## Pb$_{4}$GeS$_{5}$ [I4, #79], biaxial ε$_{∥}$ = -2.4%, (001) plane
r2SCAN results
atomic volume: 25 A^3/atom

## Au$_{3}$Pd$_{3}$Mo$_{2}$ [Pmmn, #59]
PBEsol results
atomic volume: 15 A^3/atom

## Ag2SiSeTe2 [Cmc21], +0.8% biaxial strain in the (100) plane
PBEsol results
atomic volume: 28 A^3/atom

## Al$_{5}$Ni$_{3}$IrRu [Cm, #8]
r2SCAN results
atomic volume: 13 A^3/atom